Simulation summary

amorphous InGaZnO4 surface at a coverage of 6.9 OH per nm², surface O atom (bonded to H, Ga and In, and to Ga of the adsorbate; donating an H bond to O; 2.0 Å below the adsorbate-free surface's top heavy atom) beside the adsorbed product of the step O-H* + O-GaMe2* → (O)2GaMe* + CH4 (earlier: GaMe3 binds at O-H and loses Me as CH4), 0.86 nm⁻² coverage
functional: r2SCAN+rVV10
remark: one small patch, and a learned potential made the glass; the surface is metastable, as it has a lower form; the product may have lower forms
bond length O-H: 0.99 Å
bond length O-Ga: 2.28 Å
bond length O-In: 2.31 Å
bond length O-Ga (to the adsorbate): 1.95 Å
hydrogen-bond length from H to its acceptor (donated to O): 1.72 Å

F-terminated β-Ga2O3(010) (11.6 F/nm²), ligand transfer F* + GaCl3 → Cl* + GaFCl2, which hands Cl to a top Ga atom (originally bonded to 3 F and 2 O), periodic surface cell, 1.37 nm² in area
functional: rev-vdW-DF2//r2SCAN+rVV10
remark: not checked against measurements; the surface is metastable, as it has a lower form
energy of the most strongly bound state found (relative to the separated reactants): -1.70 eV